DFT results

Formula & Space group & System & Theory & Average Mg 2p3/2 binding energy (core-hole method) [eV] & Range of Mg 2p3/2 core-level binding energies across sites [eV] \\
\hline
Ho$_2$MgGe$_2$ & P4/mbm, tetragonal & element: Mg & r²SCAN, with a core hole & 49.42 & 0.00 \\